Simulation summary

La4H3FCl8 in Imm2 was studied in PBEsol+D3(BJ) (remark: doubtful: it includes the strain energy of another functional's geometry), where its energy of mixing from LaHCl2 and LaFCl2 in the P63/mmc structure equals 4.087 meV/atom.